Simulation summary

r²SCAN-D4//PBE0-D3(BJ) run on gas-phase reaction SeH(NEt2) → SeH(NHEt) + C2H4 (remark: not checked against measurements) finished: activation enthalpy at 298 K (one step) = 245.9 kJ/mol
CCSD(T)//PBE0-D3(BJ) run on gas-phase reaction AlCl2(NiPr2) → AlCl2(NHiPr) + propene (remark: not checked against measurements) finished: activation enthalpy at 298 K (one step) = 295.1 kJ/mol
ωB97M(2)//PBE0-D3(BJ) run on gas-phase reaction GaMe2(StBu) → GaMe2(SH) + Me2C=CH2 (remark: not checked against measurements) finished: activation enthalpy at 298 K (one step) = 250.3 kJ/mol
CCSD(T)//PBE0-D3(BJ) run on gas-phase reaction GeH3(iPr) → GeH2 + C3H8 (remark: the same calculation in ωB97M-V missed its lab check) finished: activation enthalpy at 298 K (one step) = 239.8 kJ/mol
PBE0-D3(BJ)//ωB97X-D3(BJ) run on gas-phase reaction between MoOCl4 and SiH2Cl2 yielding the addition product Mo(SiH2ClO)Cl5 (remark: not checked against measurements) finished: activation enthalpy at 298 K (from separated reactants, singlet path) = 97.2 kJ/mol
CCSD(T)//ωB97X-D3(BJ) run on gas-phase abstraction reaction of H atoms with ScCl3 to give ScCl2 and HCl (remark: the same calculation in ωB97M-V missed its lab check on activation energies; the saddle lies below the separated products; its basis overbinds saddles with such heavy atoms, so the barrier is probably too low) finished: activation enthalpy at 298 K (from separated reactants, doublet path) = 20.0 kJ/mol
ωB97M-V//PBE0-D3(BJ) run on gas-phase reaction VCl4 + HF → VFCl3 + HCl (remark: not checked against measurements; the barrier from the reactants' complex may be much higher) finished: activation enthalpy at 298 K (one step, from separated reactants) = 42.9 kJ/mol, Gibbs energy of activation at 298 K and 1 bar (one step, from separated reactants) = 84 kJ/mol, Gibbs energy of activation at 500 K and 1 bar (one step, from separated reactants) = 112 kJ/mol, Gibbs energy of activation at 700 K and 1 bar (one step, from separated reactants) = 140 kJ/mol
ωB97M-V//PBE0-D3(BJ) run on gas-phase reaction Co(Me-amd)3 + H2O → Co(OH)(Me-amd)2 + HMe-amd, Me-amd: N,N'-dimethylacetamidinato (remark: not checked against measurements; the saddle lies below the separated products; the products need a change of spin; the barrier from the reactants' complex may be much higher) finished: activation enthalpy at 298 K (one step, from separated reactants) = 41.6 kJ/mol, Gibbs energy of activation at 298 K and 1 bar (one step, from separated reactants) = 92 kJ/mol, Gibbs energy of activation at 500 K and 1 bar (one step, from separated reactants) = 124 kJ/mol, Gibbs energy of activation at 700 K and 1 bar (one step, from separated reactants) = 155 kJ/mol
PBE0-D3(BJ) run on the gas-phase reaction Pb(NEtMe)2 → PbH(NEtMe) + MeN=CHMe (remark: not checked against measurements) finished: activation enthalpy at 298 K (one step) = 110.1 kJ/mol, activation entropy at 298 K and 1 bar (one step) = 1 J/(mol K)
ωB97M-V//ωB97X-D3(BJ) run on gas-phase abstraction Hf(N(CH3)2)4 + H → Hf(CH3NCH2)(N(CH3)2)3 + H2 (remark: this method missed its lab check on activation energies) finished: activation enthalpy at 298 K (from separated reactants, doublet path) = 10.3 kJ/mol
PW6B95-D3(BJ)//ωB97X-D3(BJ) run on AlF3 + SiH2I2 → AlF2I + SiH2FI (gas-phase ligand exchange) (remark: not checked against measurements) finished: activation enthalpy at 298 K (from separated reactants, singlet path) = -15.5 kJ/mol
ωB97M-V//PBE0-D3(BJ) run on the gas-phase reaction TeH(tBu) → Te + isobutane (remark: not checked against measurements; the products need a change of spin) finished: activation enthalpy at 298 K (one step) = 161.8 kJ/mol, Gibbs energy of activation at 298 K and 1 bar (one step) = 162 kJ/mol, Gibbs energy of activation at 500 K and 1 bar (one step) = 162 kJ/mol, Gibbs energy of activation at 700 K and 1 bar (one step) = 163 kJ/mol
r²SCAN-D4//ωB97X-D3(BJ) run on O-atom transfer MoOF4(g) + CO(g) → MoF4(g) + CO2(g) (remark: the same calculation in ωB97M-V missed its lab check on activation energies) finished: activation enthalpy at 298 K (from separated reactants, triplet path) = 294.9 kJ/mol
ωB97M(2)//ωB97M-V run on gas-phase reaction PH2(CF3) → PH + CHF3 (remark: not checked against measurements; the program warned about an electronic state; the products need a change of spin) finished: activation enthalpy at 298 K (one step) = 307.6 kJ/mol
ωB97M-V//ωB97X-D3(BJ) run on gas-phase abstraction Pt(acac)2 + OH → Pt(CH3C(O)CHC(CH2)O)(acac) + H2O, acac: acetylacetonate (remark: this method missed its lab check on activation energies) finished: activation enthalpy at 298 K (from separated reactants, doublet path) = -3.9 kJ/mol
ωB97M-V//PBE0-D3(BJ) run on the gas-phase reaction Rh(Me-amd)(cod) + H2 → RhH(cod) + HMe-amd, Me-amd: N,N'-dimethylacetamidinato, cod: 1,5-cyclooctadiene (remark: not checked against measurements; the saddle lies below the separated products; oxidative addition wasn't searched) finished: activation enthalpy at 298 K (one step, from separated reactants) = 71.1 kJ/mol, Gibbs energy of activation at 298 K and 1 bar (one step, from separated reactants) = 110 kJ/mol, Gibbs energy of activation at 500 K and 1 bar (one step, from separated reactants) = 136 kJ/mol, Gibbs energy of activation at 700 K and 1 bar (one step, from separated reactants) = 163 kJ/mol
r²SCAN-D4//PBE0-D3(BJ) run on gas-phase reaction TaCl4(OMe) → TaHCl4 + HCHO (remark: not checked against measurements; the saddle lies below the separated products) finished: activation enthalpy at 298 K (one step) = 223.5 kJ/mol
optB88-vdW//PBE0-D3(BJ) run on gas-phase reaction SiH3OCH(CH3)2 → CH3CHCH2 + SiH3OH (remark: the same calculation in ωB97M-V missed its lab check on main-group barriers) finished: activation enthalpy at 298 K (one step) = 213.7 kJ/mol
ωB97M(2)//PBE0-D3(BJ) run on gas-phase reaction Y(tBu)3 → YH(tBu)2 + Me2C=CH2 (remark: not checked against measurements; the saddle lies below the separated products) finished: activation enthalpy at 298 K (one step) = 55.9 kJ/mol
ωB97M-V//ωB97X-D3(BJ) run on silylation channel of the gas-phase MoBr4 + SiH4 reaction leading to Mo(SiH3)Br3 + HBr (remark: not checked against measurements) finished: activation enthalpy at 298 K (from separated reactants, triplet path) = 128.6 kJ/mol
r²SCAN-D4//ωB97X-D3(BJ) run on the gas-phase protolysis Rh(acac)(cod) + HCl → Rh(cod)Cl + Hacac, Hacac: acetylacetone (enol), acac: acetylacetonate, cod: 1,5-cyclooctadiene (remark: the same calculation in ωB97M-V missed its lab check on activation energies; the saddle lies below the separated products) finished: activation enthalpy at 298 K (from separated reactants, singlet path) = 11.2 kJ/mol
ωB97M-V//ωB97X-D3(BJ) run on the gas-phase protolysis MoH2Cp2 + HCOOH → MoH(HCOO)Cp2 + H2 (remark: this method missed its lab check on activation energies) finished: activation enthalpy at 298 K (from separated reactants, singlet path) = 133.8 kJ/mol
ωB97M-V//PBE0-D3(BJ) run on the gas-phase reaction AsH2(OtBu) → AsH + tBuOH (remark: not checked against measurements; the products need a change of spin) finished: activation enthalpy at 298 K (one step) = 205.1 kJ/mol, Gibbs energy of activation at 298 K and 1 bar (one step) = 205 kJ/mol, Gibbs energy of activation at 500 K and 1 bar (one step) = 205 kJ/mol, Gibbs energy of activation at 700 K and 1 bar (one step) = 205 kJ/mol
r²SCAN-D4//PBE0-D3(BJ) run on gas-phase reaction Mo(OiPr)6 + NH3 → Mo(NH2)(OiPr)5 + iPrOH (remark: not checked against measurements; the barrier from the reactants' complex may be much higher) finished: activation enthalpy at 298 K (one step, from separated reactants) = 86.5 kJ/mol